## [Hf(C2H3O2)(OH)3(H2O)2] (solvent: water), distorted octahedral, singlet, ligand bound by 1 carboxyl O; ligand, in any protonation state: acetate
B3LYP-D4/C-PCM with no outer waters results
d(O–H) of the most positively charged hydrogen: 0.971 Å
ZPE correction: 353.9 kJ/mol
Hf coordination number: 6

## [NbO(NH2OH)(OH)3(H2O)] (solvent: water), distorted octahedral, singlet, ligand bound by 1 O on N, protonated at amine N; ligand, in any protonation state: hydroxylamine
B3LYP-D4/C-PCM with no outer waters results
d(O–H) of the most positively charged hydrogen: 0.971 Å
ZPE correction: 287.8 kJ/mol
Nb coordination number: 6

## aqueous [Hf(O2)(OH)3(H2O)2]⁻ ion, distorted pentagonal bipyramidal, singlet, ligand bound by 2 O; ligand, in any protonation state: peroxide
B3LYP-D4/C-PCM with no outer waters results
d(O–H) of the most positively charged hydrogen: 0.971 Å
ZPE correction: 233.6 kJ/mol
Hf coordination number: 7

## [SiO(C3H4O3)(OH)2]²⁻ dissolved in water, tetrahedral, singlet, ligand bound by 1 alcohol O; ligand, in any protonation state: L-lactate
B3LYP-D4/C-PCM with no outer waters results
d(O–H) of the most positively charged hydrogen: 0.968 Å
ZPE correction: 275.1 kJ/mol
Si coordination number: 4

## aqueous [Fe(NH3)(OH)(H2O)4]²⁺, octahedral, sextet
B3LYP-D4/C-PCM with no outer waters results
d(O–H) of the most positively charged hydrogen: 0.972 Å
ZPE correction: 391.5 kJ/mol
Fe coordination number: 6

## [Hg(C3H3O4)(OH)(H2O)2] (solvent: water), distorted seesaw, singlet, ligand bound by 1 carboxyl O, protonated at carboxyl O; ligand, in any protonation state: malonate
B3LYP-D4/C-PCM with no outer waters results
d(O–H) of the most positively charged hydrogen: 0.977 Å
ZPE correction: 328.3 kJ/mol
Hg coordination number: 4

## aqueous [Ru(C2H6O2)(H2O)4]³⁺, octahedral, doublet, ligand bound by 2 alcohol OH, protonated at coordinated alcohol O ×2; ligand, in any protonation state: ethylene glycol
B3LYP-D4/C-PCM with no outer waters results
d(O–H) of the most positively charged hydrogen: 0.975 Å
ZPE correction: 507.1 kJ/mol
Ru coordination number: 6

## [Co(C5H7O2)(OH)(H2O)2] (solvent: water), trigonal bipyramidal, quartet, ligand bound by 2 carbonyl O; ligand, in any protonation state: acetylacetonate
B3LYP-D4/C-PCM with no outer waters results
d(O–H) of the most positively charged hydrogen: 0.971 Å
ZPE correction: 452.1 kJ/mol
Co coordination number: 5

## [Ga(C2H4N4)(OH)(H2O)4]²⁺ in aqueous solution, octahedral, singlet, ligand bound by 1 ring N, protonated at ring N; ligand, in any protonation state: 3-amino-1,2,4-triazole
B3LYP-D4/C-PCM with no outer waters results
d(O–H) of the most positively charged hydrogen: 0.973 Å
ZPE correction: 504.4 kJ/mol
Ga coordination number: 6

## [Al(C6H13NO4)(OH)(H2O)4]²⁺ in aqueous solution, octahedral, singlet, ligand bound by 1 carboxyl O, protonated at alcohol O ×2 and amine N; ligand, in any protonation state: bicinate
B3LYP-D4/C-PCM with no outer waters results
d(O–H) of the most positively charged hydrogen: 0.972 Å
ZPE correction: 849.1 kJ/mol
Al coordination number: 6

## Ru(C3H4N2)(H2O)5³⁺ (aq), octahedral, doublet, ligand bound by 1 ring N, protonated at ring N; ligand, in any protonation state: pyrazole
B3LYP-D4/C-PCM with no outer waters results
d(O–H) of the most positively charged hydrogen: 0.975 Å
ZPE correction: 534.7 kJ/mol
Ru coordination number: 6

## [Pb(NH3)2(OH)(H2O)]⁺(aq), distorted seesaw, singlet
B3LYP-D4/C-PCM with no outer waters results
d(O–H) of the most positively charged hydrogen: 0.970 Å
ZPE correction: 286.2 kJ/mol
Pb coordination number: 4

## aqueous [Cu(NO3)2(H2O)4], octahedral, doublet, ligand bound by 2 O; ligand, in any protonation state: nitrate
B3LYP-D4/C-PCM with no outer waters results
d(O–H) of the most positively charged hydrogen: 0.972 Å
ZPE correction: 340.9 kJ/mol
Cu coordination number: 6

## [Ti(C4H6NO4)(OH)3(H2O)] (solvent: water), distorted octahedral, singlet, ligand bound by 1 amine N and 1 carboxyl O, protonated at carboxyl O; ligand, in any protonation state: L-aspartate
B3LYP-D4/C-PCM with no outer waters results
d(O–H) of the most positively charged hydrogen: 0.974 Å
ZPE correction: 466.1 kJ/mol
Ti coordination number: 6

## [Co(C6H4N3)(H2O)5]⁺(aq), octahedral, quartet, ligand bound by 1 ring N; ligand, in any protonation state: benzotriazole
B3LYP-D4/C-PCM with no outer waters results
d(O–H) of the most positively charged hydrogen: 0.971 Å
ZPE correction: 574.9 kJ/mol
Co coordination number: 6

## [Cr(C6H4O2)(H2O)4]⁺(aq), octahedral, quartet, ligand bound by 2 phenolic O; ligand, in any protonation state: catecholate
B3LYP-D4/C-PCM with no outer waters results
d(O–H) of the most positively charged hydrogen: 0.972 Å
ZPE correction: 492.1 kJ/mol
Cr coordination number: 6